First-principles data

Calculations on PrBS3 in #33 with DFT (r2SCAN) yield a rms displacement along one axis at 298 K (Pr) of 0.094 Å, a rms displacement along one axis at 298 K (B) of 0.098 Å and a rms displacement along one axis at 298 K (S) of 0.103 Å.
With r2SCAN+rVV10, we obtain for GeAsSe in #52 a rms displacement along one axis at 298 K (Ge) of 0.109 Å, a rms displacement along one axis at 298 K (As) of 0.111 Å and a rms displacement along one axis at 298 K (Se) of 0.131 Å.